Calculated properties

single-layer WSe$_2$ stacked on polar single-layer CuBiP$_2$Se$_6$, 2x2 on 1x1, misfit strain in the polar layer, its P away from WSe$_2$, Cu-free side at the interface by r²SCAN+rVV10 (remark: not checked against measurements) → valence band offset (VBO) of WSe$_2$ measured upward from the polar layer's valence band edge 0.680 eV, WSe$_2$ VBM vs. vacuum below the polar layer -5.071 eV, CBM offset ΔE$_{CBM}$ of WSe$_2$ referenced to the polar layer 0.699 eV, E$_{CB}$ of WSe$_2$ on the vacuum scale (zero in the vacuum beneath the polar layer) -3.377 eV